DFT results

According to LDA, rutile-type TiO2 with 2 substitutional Al on the Ti sublattice and 1 vacancy on the O sublattice per 16-formula-unit cell (lowest arrangement found, (100) film at -1% biaxial strain, space group Cm, the ideal rutile cell's axes, single domain at 0 K and fixed strain) (remark: the same calculation in r2SCAN+rVV10 missed its lab check; the rutile cell can't hold a distortion that may lower it; r2SCAN+rVV10 missed a lab check of how strain shifts anatase's soft mode; undoped rutile TiO2 comes out much too soft) has a polarization induced by 1 MV/cm (normal to the film, in the softer sense) of 6.37 μC/cm² and an energy density stored at 1 MV/cm (normal to the film, in the softer sense) of 3.12 J/cm³.